Crystal	Space group	Functional	Result
TmCo5P3	Pnma, No. 62	r2SCAN	dNN(Co–P) 2.14 Å; dNN(Tm–P) 2.75 Å
C10H11BrN4	P-1, No. 2	r2SCAN+rVV10	dNN(C–H) 1.08 Å; closest N–N contact distance 1.31 Å; dNN(C–N) 1.33 Å; dNN(C–Br) 1.98 Å
Nb3RuIr2	Cmmm	r2SCAN	dNN(Nb–Ir) 2.78 Å; dNN(Nb–Ru) 2.78 Å
Sm3SbO3	C2/m, No. 12	r2SCAN	dNN(Sm–O) 2.25 Å; dNN(Sm–Sb) 3.24 Å
C18H14HgN4S2	P-1, No. 2	r2SCAN+rVV10	dNN(N–H) 1.01 Å; dNN(C–H) 1.08 Å; dNN(C–N) 1.33 Å; closest C–C contact distance 1.38 Å; dNN(C–S) 1.72 Å; dNN(Hg–N) 2.31 Å
Dy2Co3Ga9	Cmcm, No. 63	r2SCAN	dNN(Co–Ga) 2.48 Å; dNN(Dy–Ga) 2.95 Å
Fe3B	Cmcm, No. 63	r2SCAN	dNN(Fe–B) 2.10 Å
LiSrLaS3	Pnma, No. 62	r2SCAN	dNN(Li–S) 2.35 Å; dNN(La–S) 2.91 Å; dNN(Sr–S) 3.02 Å
Hf6MoFe5	Cmmm	r2SCAN	dNN(Hf–Fe) 2.70 Å; dNN(Hf–Mo) 2.75 Å
ZrCoZn2	Cmcm, No. 63	r2SCAN	dNN(Co–Zn) 2.44 Å; dNN(Zr–Co) 2.60 Å
Sc5Mg4Hf	P4/mmm, No. 123	r2SCAN	dNN(Sc–Hf) 3.15 Å; dNN(Sc–Mg) 3.18 Å
CeIr2B2	Fddd	r2SCAN	dNN(Ir–B) 2.08 Å; dNN(Ce–B) 3.02 Å